- MgCdTe2 in Cm, Cm order with 54% unlike pairs: SevenNet-0+D3(BJ) (machine-learned potential) energy relative to the Pmc21 ordering -0.260 meV per atom
- ordered Mg0.5Cd0.5S in P3m1: HSE energy relative to the Pmc21 ordering 5.080 meV per atom
- PtTi2SiGe in I4/m: r2SCAN+SOC (remark: doubtful: it includes the strain energy of another functional's geometry) energy relative to the Pmc21 ordering 9.523 meV per atom
- CuCo2NbTi in Ama2: HSE (remark: doubtful: it includes the strain energy of another functional's geometry) energy relative to the Pmc21 ordering -0.796 meV per atom
- Ca2Mg2SiGe in Pmn21: r²SCAN energy relative to the Pmc21 ordering 0.048 meV per atom
- ordered Mg0.5Zn0.5Se in Cm: r²SCAN energy relative to the Pmc21 ordering 5.156 meV per atom